Simulation summary

When TaMoSe4 [P2/m] is calculated with rev-vdW-DF2, the mean distance from the Mo site to its 6 nearest neighbours is 2.570 Å.
We ran PBE+D3(BJ) on HfMoSe4 [No. 10] and found that its mean distance from the Mo site to its 6 nearest neighbours is 2.573 Å.
When HfMoTi2O8 [No. 3] is calculated with GGA-PBE, the mean distance from the Mo site to its 6 nearest neighbours is 2.014 Å.
We ran GGA-PBE on MoNiGeSi [No. 11] and found that its mean distance from the Mo site to its 6 nearest neighbours is 2.558 Å.
We ran r2SCAN+rVV10 on MoSnS4 [No. 10] and found that its mean distance from the Mo site to its 6 nearest neighbours is 2.430 Å.
When ordered Mo0.25W0.75S0.5Se1.5 [No. 6] is calculated with PBE+D3(BJ), the mean distance from the Mo site to its 6 nearest neighbours is 2.522 Å.
We ran rVV10 on TiMoSe4 [P2/m] and found that its mean distance from the Mo site to its 6 nearest neighbours is 2.590 Å.
When ordered MoS1.5Se0.5 [No. 6] is calculated with PBE+D3(BJ), the mean distance from the Mo site to its 6 nearest neighbours is 2.432 Å.